Calculated properties

At the r2SCAN+rVV10 level, Ba1 Hg2 Se4 Zn1 [I222, no. 23] shows a formation energy of -0.94 eV per atom. At the DFT-r2SCAN level, Ag1 Al1 C6 Cs2 [Amm2, no. 38] shows a formation energy of 0.28 eV per atom. At the DFT-r2SCAN level, Li2CuS2 [P-4m2] shows a formation energy of -0.93 eV per atom. At the r2SCAN+rVV10 level, CsPd2P2 [Cmcm] shows a formation energy of -0.59 eV per atom.